Computed values

hexagonal GaBN2 [No. 187] was studied in r2SCAN+rVV10, where its effective mass of electrons equals 0.77 m_0.
An isolated sheet of CdBr2 was studied in DFT-LDA, where its effective mass of electrons equals 0.34 m_0.
Mg3CdS4 [P-43m] (-1.5% biaxial strain in the (111) plane) was studied in GLLB-SC, where its effective mass of electrons equals 0.28 m_0.
Pb2SSe [P4/nmm] was studied in DFT-LDA (remark: doubtful: the gap is so narrow that the bands may be inverted), where its effective mass of electrons equals 0.11 m_0.
Within rev-vdW-DF2, tetragonal SnMgS2 [No. 99] is found to have an effective mass of electrons of 0.35 m_0.
monoclinic InScY6N8 [No. 10] (+0.5% biaxial strain in the (001) plane) was studied in PBE+rVV10L, where its effective mass of electrons equals 0.24 m_0.
Within GGA-PBE, triclinic NaHZnP2O7 [No. 2] (-1.5% uniaxial strain along [100]) is found to have an effective mass of electrons of 0.48 m_0.
tetragonal Nb2LuLaO8 [No. 82] was studied in GGA-PBE (remark: doubtful), where its effective mass of electrons equals 2.27 m_0.
Within r2SCAN meta-GGA, Cd2SeS [Pmn21] is found to have an effective mass of electrons of 0.12 m_0.
Within revTPSS, hexagonal Ca4NaAsO3 [No. 187] is found to have an effective mass of electrons of 0.34 m_0.
Within r2SCAN meta-GGA, trigonal ordered ZnS0.625Se0.375 [No. 156] (-2% uniaxial strain along [1-100]) is found to have an effective mass of electrons of 0.17 m_0.
Within GGA-PBE, cubic ordered Hf0.25Zr0.75S2 [No. 215] is found to have an effective mass of electrons of 0.39 m_0.
Within GGA-PBEsol, hexagonal ordered Ge1.5Si1.5N4 [No. 174] (+3% biaxial strain in the (0001) plane) is found to have an effective mass of electrons of 0.34 m_0.
Ba2AlTaO6 [Fm-3m] was studied in RPBE, where its effective mass of electrons equals 0.94 m_0.
orthorhombic TiHfSr2O6 [No. 25] (+3% biaxial strain in the (001) plane, other dimensions held) was studied in GGA-PBEsol, where its effective mass of electrons equals 1.89 m_0.
MgZrO3 [Cm] (-3.6% biaxial strain in the (001) plane) was studied in GGA-PBE (remark: doubtful), where its effective mass of electrons equals 1.49 m_0.